MgZn4Te5 (R3m), (11-20) surface, 8.8 Å film; PET-OMAD-S (machine-learned potential); E_surf: 0.3 J/m²